formula, space group, case, method, remark, result
Ir(MeCp)(cod) adsorbed on Ir(100), -, "cod: 1,5-cyclooctadiene", rev-vdW-DF2, this method missed its lab check on binding energies, harmonic free energy of adsorption at 10 Pa (200 °C) -0.33 eV; harmonic free energy of adsorption at 10 Pa (300 °C) -0.04 eV; harmonic free energy of adsorption at 10 Pa (400 °C) 0.24 eV
beta-gallium oxide, "C2/m, #12", "substitutional Al impurity at the Ga site next to a substitutional Hf impurity at the Ga site (AlGa–HfGa), charge +1, on the Ga site with 6 O at 1.94 to 2.07 Å", r2SCAN, such values missed their lab check, "initial-state O 1s binding-energy shift from the perfect crystal (one atom 1.2 Å from the defect's centre) 0.55 eV; initial-state O 1s binding-energy shift from the perfect crystal (one atom 1.4 Å from the defect's centre) 0.40 eV; initial-state O 1s binding-energy shift from the perfect crystal (mean over 2 atoms 2.4 Å from the defect's centre) 0.24 eV; initial-state O 1s binding-energy shift from the perfect crystal (one atom 2.6 Å from the defect's centre, the lower in value of 2 sorts there) 0.41 eV; initial-state O 1s binding-energy shift from the perfect crystal (one atom 2.6 Å from the defect's centre, the higher in value of 2 sorts there) 0.61 eV; initial-state O 1s binding-energy shift from the perfect crystal (one atom 3.2 Å from the defect's centre) 0.13 eV"
HF-loaded (2.0 per nm²) GaN(10-10) with one F bound to each top Ga and one H bound to each top N, -, "reaction HF(g) → HF(surface, split or whole), 0.99 nm² cell", r2SCAN+rVV10, not checked against measurements, mean reaction energy (from zero up to this coverage) -0.62 eV; mean reaction energy (from 1.0 per nm² up to this coverage) -0.63 eV
amorphous SiO2 with 4.1 OH per nm², -, "reaction O-H* + O-Ga(OH)2* → (O)2Ga(OH)* + H2O (condensation; following O-H* + GaMe3 → O-GaMe2* + CH4 and then O-GaMe2* + H2O → O-GaMe(OH)* + CH4 and then O-GaMe(OH)* + H2O → O-Ga(OH)2* + CH4; the grafted Ga is bonded to one O and one OH of the surface), 1.45 nm² cell", HSE06-D3(BJ)//r2SCAN+rVV10, not checked against measurements; one patch of a glass that a learned potential made, "activation barrier 0.41 eV; reverse barrier (from the adsorbed products) 0.76 eV; overall barrier (largest rise from any state to a later one, desorption included) 1.06 eV"
wurtzite-type GaN with lithium substituted on 4.17% and hafnium on 8.33% of the cation sites, -, "stress-free, one quasi-random Ga42Hf4Li2N48 cell, uniform polarization reversal through the layered hexagonal structure", HSE06 on r2SCAN+rVV10 geometries, not checked against measurements, switching barrier 368.8 meV per formula unit
ordered Hf0.5Zr0.5O2, "Pc, #7", "substitutional Sc impurity at the Hf site next to an O vacancy (ScHf–VO), polar orthorhombic phase, Hf and Zr in alternate (001) planes, charge +2, spin 1/2, on the O site with 2 Hf and 1 Zr at a mean 2.11 Å, about C1 symmetry, nucleus: O with 2 Zr at 2.02 to 2.30 Å and 1 Hf at 2.11 Å, 2.54 Å from the atom with the most spin", DD-PBE0 on HSE06 geometries, -, isotropic ¹⁷O hyperfine coupling a -15.5 MHz; axial ¹⁷O hyperfine coupling b (A∥ = a + 2b) -20.1 MHz; net spin on the atom (in its Voronoi cell) 0.118 electrons
ordered Mg0.125Zn0.875Se, "F-43m, #216", "substitutional Y impurity at the Mg site (YMg), an ordered alloy, with the pure elements as reservoirs", r2SCAN with HSE06 band edges, not checked against measurements, formation energy with Fermi level in mid gap -0.76 eV; most stable charge with Fermi level in mid gap 1 e
5-atom palladium nucleus on the clean distorted cubic TaN(100) surface, -, "lowest form found, unreacted with the surface", PBEsol, "the same calculation in r2SCAN+rVV10 missed its lab check; rests on an intact structure that is metastable against reacting with the surface; a soft, vacancy-free slab, unlike the real crystal", binding energy per atom against isolated adatoms (positive if bound) 0.53 eV; energy to detach one atom as an isolated adatom 0.70 eV; energy per atom relative to the bulk metal 0.56 eV; binding energy per atom against free atoms (positive if bound) 3.88 eV; energy to split into adsorbed clusters of 3 and 2 atoms 1.08 eV
clean Pt(111) surface, -, "surface Pt atom (bonded to H and 9 Pt; 0.1 Å above the adsorbate-free surface's top heavy atom; one of 3 alike) beside the adsorbed product of the step NH3 → NH2* + H* (NH3 dissociates at a bond to H), coverage 0.94 per nm²", r2SCAN+rVV10, the program warned about the relaxation's electronic state; the product may have lower forms, bond length Pt-H 1.84 Å; shortest bond length Pt-Pt 2.73 Å; longest bond length Pt-Pt 2.85 Å
tetragonal (P42/nmc) ZrO2:Al with Al at a cation-site fraction of 12.5% and compensating V_O at an O-site fraction of 3.12%, -, "clamped to the polar phase's (001) plane at 0% biaxial strain, in its own lowest orientation, one quasi-random Zr28Al4O62 cell", r2SCAN+rVV10, "the tetragonal cell is distorted, and is tetragonal only on average", mean Bader charge of Al 2.58 e; mean Bader charge of Zr 2.69 e; mean Bader charge of O -1.38 e
adsorbate-free amorphous Al2O3, -, "one impact of a neutral 15 eV Ar atom, incident along the normal, aimed at a point 0.1 Å from the highest atom, which is O, on a line that passes 0.10 Å from O at the top and 1.49 Å from Al 0.5 Å below the top, slab at 0 K, depths below the host's highest atom, negative above it", r2SCAN molecular dynamics, "the total energy wasn't well conserved; one trajectory, not a mean; a learned potential made the glass", gain in potential energy (at 348.9 fs) 5.46 eV
zirconium silicate, "I41/amd, #141", "substitutional F impurity at the O site next to a Zr vacancy (FO–VZr), charge 0, spin 1/2, about C1 symmetry, nucleus: Zr with 8 O at 1.98 to 2.41 Å, 2.41 Å from the atom with the most spin", r2SCAN on HSE06 geometries, this charge is never the stable one; the isotropic part is numerically unsure by about 3 MHz; the isotropic part lacks core polarization; in a test radical the isotropic part was over 25% off the all-electron value, isotropic ⁹¹Zr hyperfine coupling a 6.66 MHz
elementary step Si2Cl6* → SiCl2SiCl3* + Cl* on the Si termination of TaSi2(10-12) at 6.5 nm⁻² Br precoverage, -, 1.53 nm² cell, rev-vdW-DF2, "this method missed its lab check on clean surfaces' barriers; the barrier may be too high, as the path starts above the reactants' lowest state; the layer rearranges into a higher form than its reference, and a lower one may exist; DFT didn't follow the whole path", "activation barrier from the adsorbed reactant 2.24 eV; energy of the transition state relative to the gas-phase reactant 1.80 eV; energy of the transition state less that on the clean surface, both relative to the gas 2.01 eV"
the reaction Rh(acac)(cod)* → Rh(cod)* + acac* on Rh(100), -, "acac: acetylacetonate, cod: 1,5-cyclooctadiene", harmonic transition-state theory on optB88-vdW//rev-vdW-DF2, the same calculation in rev-vdW-DF2 missed its lab check on barriers, "log10 of the forward rate constant in s⁻¹ (200 °C) 8.6; log10 of the forward rate constant in s⁻¹ (300 °C) 9.5; log10 of the forward rate constant in s⁻¹ (400 °C) 10.1; log10 of the backward rate constant in s⁻¹ (300 °C, per site at unit coverages) 5.9; log10 of the reaction probability per collision from the gas (300 °C) 0.0"
gaseous Ni(OH)(hfac), -, name: (hexafluoroacetylacetonato)(hydroxo)nickel, ωB97M-V//ωB97X-D3(BJ), -, ground-state spin multiplicity 3
an extra Rh atom in amorphous TeO2, -, "charge +1, mean over cells", r2SCAN, a learned potential made the glass, Bader charge of Rh (at the start of migration) 0.78 e; net spin moment (at the start of migration) 0.0 μB; distance from Rh to its nearest atom (at the start of migration) 2.00 Å; strain energy of the glass (at the start of migration) 3.50 eV
gas-phase formation of Hf(NH2)3F and HF from Hf(NH2)2F2 and NH3 by protonolysis, -, -, PBE0-D3(BJ)//ωB97X-D3(BJ), the same calculation in ωB97M-V missed its lab check on transition metals' reaction enthalpies, reaction enthalpy at 298 K 112.0 kJ/mol
"O at an interstitial site in low-density amorphous InGaZnO4, ρ = 4.75 g cm⁻³", -, "at a site where it rests at charge 0 as a peroxide ion, with O bonded to Ga at 1.91 Å, Zn at 2.03 Å, and O bonded to Ga at 1.89 Å, Zn at 2.20 Å, Fermi level at the conduction band minimum, against ½O2", HSE06, "a learned potential made the glass; not checked against measurements, and a related check on crystals missed; one site in one model; a lower form exists", formation energy (charge 0) 1.03 eV
bare m-ZrO2(-111) surface, -, "ordered monolayer of the thiol C6HF5S (R-SH → RS* + H*, R = pentafluorophenyl, H* on a surface anion), 3.38 molecules per nm², 3 per cell", optB88-vdW on rev-vdW-DF2 geometries, not checked against measurements, "reaction energy per molecule (from the uncoated surface and the gas, negative if favourable) -1.77 eV"
β-Si3N4(0001) with 6.0 OH and 6.0 NH per nm², -, "etch step (*N)2(*NH)Si(OH) + HF(g) + NH3(g) → (*N)(*NH)SiF(OH) + *NH + NH3(g) (HF breaking the Si-N back bond (to *N), with NH3 as the proton's relay), 1.50 nm² cell", r2SCAN+rVV10, "not checked against measurements; the surface is metastable, as it has a lower form", "reaction energy (from the separated reactants to the separated products) -0.15 eV; reaction energy (from the separated reactants to the separated products, at the best site found) -0.35 eV; reaction energy (from the separated reactants to the adsorbed products, before desorption) -0.51 eV"
protonolysis reaction MoBr4 + CH3CH(CH3)OH → Mo(CH3CH(CH3)O)Br3 + HBr in the gas phase, -, -, ωB97X-D3(BJ), -, Mo-Br distance (reacting bond in the first reactant) 2.36 Å; Mo-Br Mayer bond order (reacting bond in the first reactant) 1.17; Hirshfeld charge on the Mo in the first reactant 0.49 e; H-O distance (reacting bond in the second reactant) 0.96 Å; H-O Mayer bond order (reacting bond in the second reactant) 0.98
amorphous In-Zn oxide (In:Zn = 1:2), -, "O atom (neighbours Zn at 2.05 Å (which has 4 O), Zn at 2.07 Å (4 O), Zn at 2.07 Å (5 O), In at 2.16 Å (5 O)), defect-free, quenched sample 6, 1 eV broadening, energy scale calibrated to ZnO's measured peak", r2SCAN with a full core hole, not checked against measurements; a learned potential made the glass, peak cross-section of the O K-edge absorption (1st of 4 peaks) 0.84 Mb; peak cross-section of the O K-edge absorption (2nd of 4 peaks) 0.92 Mb; peak cross-section of the O K-edge absorption (3rd of 4 peaks) 0.89 Mb; peak cross-section of the O K-edge absorption (4th of 4 peaks) 0.52 Mb
aqueous cleavage of the Si-O bond of SiF-O at a bridgehead of the cage Si(OSiH2O)3SiH (a cluster model of SiO2) by HF, -, "3 further explicit waters, etchant at 1 mol/L, associative path", LC-ωPBE-D3(BJ)/SMD//B3LYP-D4, "this method missed its lab check; in ωB97M-V/SMD it lies below a neighboring minimum, so is no barrier from that side", "Gibbs energy of the second transition state relative to the separated reactants (H transfer, 25 °C) 38.1 kJ/mol"
third intermediate in the aqueous cleavage of the Si-N bond of Si(OH)F2-NHSiH3 (a cluster model of silicon nitride) by HO2⁻ (keeping its O-O bond), -, "3 further explicit waters, etchant at 1 mol/L, associative path; at this point: adduct", B3LYP-D4/C-PCM, -, Si-N distance (bond to the leaving group) 2.061 Å
MoO(OH)Cl2* + H* → MoOCl2* + H2O* step on the (110) facet of tetragonal-phase MoSi2 with Mo/Si termination, -, -, harmonic transition-state theory on r2SCAN+rVV10//rev-vdW-DF2, "the same calculation in rev-vdW-DF2 missed its lab check on barriers; the saddle is only one stage's, and another may be higher; DFT didn't follow the whole path", "log10 of the forward rate constant in s⁻¹ (200 °C, per site at unit coverages) -2.2; log10 of the forward rate constant in s⁻¹ (300 °C, per site at unit coverages) 0.4; log10 of the forward rate constant in s⁻¹ (400 °C, per site at unit coverages) 2.2; log10 of the backward rate constant in s⁻¹ (300 °C, per site at unit coverages) 4.3"
ordered In0.125Al0.875N, "Cm, #8", "substitutional Pt impurity at the Al site (PtAl), an ordered alloy, on the 2a site with 4 N neighbours at a mean 1.91 Å", HSE06, -, highest stable charge 2 e; lowest stable charge -3 e
ZrHF3 on the Al-terminated (110) surface of D0₂₃ ZrAl3, -, -, rev-vdW-DF2, -, shortest bond from adsorbate Zr to surface Zr 2.90 Å; shortest bond from adsorbate Zr to surface Al 2.94 Å; shortest bond from adsorbate F to surface Al 1.89 Å; shortest bond from adsorbate H to surface Al 1.76 Å; longest Zr-F bond length within the adsorbate 2.15 Å; Zr-H bond length within the adsorbate 2.02 Å
amorphous InGaZnO_x (In/Ga/Zn molar ratio 1/3/6), -, "Zn atom (bonded to 5 O; to 4 O without the defect; 3.01 Å from the defect) at interstitial H (charge -1; as a hydroxyl; nearest metals Zn at 2.4 Å, Ga at 2.4 Å, Zn at 2.5 Å, Zn at 2.6 Å and Ga at 2.6 Å)", r2SCAN, "such values missed their lab check; a learned potential made the glass; metals trap two of the electrons, and in HSE06 such forms are almost never as stable as charge +1; includes a lasting rearrangement of the glass", quadrupole coupling C_Q of ⁶⁷Zn -7.9 MHz; field-gradient asymmetry η 0.16
gaseous Cl2O, -, name: dichlorine monoxide, ωB97M-V//ωB97X-D3(BJ), -, Cl 3p share of the extra electron's orbital in the much stretched anion 90 %; O 2p share of the extra electron's orbital in the much stretched anion 7 %
"CH2CHCH/RhAl(110) adsorption system (Al/Rh-terminated, 5.9 AlCl/nm² preadsorbed)", -, 1.01 nm² cell, optB88-vdW//rev-vdW-DF2, the same calculation in rev-vdW-DF2 missed its lab check on clean surfaces; an adsorbed state may be short-lived, formation energy (against CH4(g) and H2(g)) 4.38 eV; change in adsorption energy from the clean surface (positive if weaker) 1.11 eV
Si(110):H (one H per top-layer Si), -, "reaction Si-H* + AlMe3 → Si-AlMe2* + CH4 (ligand exchange on a hydrogen-ended surface), 1.25 nm² cell", r2SCAN+rVV10, "its k-points omit Γ, so the gap may be too wide", "calculated gap of the thin slab with its surface states (before the step) 2.07 eV; calculated gap of the thin slab with its surface states (at the transition state) 2.03 eV; calculated gap of the thin slab with its surface states (after the step, with any gaseous product gone) 2.05 eV"
elementary step CH3C(CH)CH* → CH3C(C)CH* + H* on the Al/Cu-terminated θ-CuAl2(101) surface, -, -, harmonic transition-state theory on r2SCAN+rVV10//rev-vdW-DF2, the same calculation in rev-vdW-DF2 missed its lab check on barriers; the surface itself rearranges, log10 of the forward rate constant in s⁻¹ (200 °C) 2.1; log10 of the forward rate constant in s⁻¹ (300 °C) 4.0; log10 of the forward rate constant in s⁻¹ (400 °C) 5.4